HSE06 run on Li10Sr5Ge4SiO20 in C2 finished: theoretical band gap = 5.89 eV
r²SCAN+rVV10 run on Al7Te8I5 in P1 finished: density = 4.44 g/cm³, energy above competing phases = 17 meV/atom, cohesive energy = 3.28 eV/atom
r2SCAN run on orthorhombic Th₃Ba₄O₁₀ in Pbca, No. 61 finished: shear modulus = 43 GPa, Young's modulus = 114 GPa
r2SCAN run on MgZn5Ti12O30 in Pm finished: shear modulus = 70 GPa, Young's modulus = 187 GPa